DFT results

Within HSE06, SrGeF6 (strontium hexafluorogermanate) (Fm-3m, no. 225) is found to have a volume of 18.7 Å³ per atom.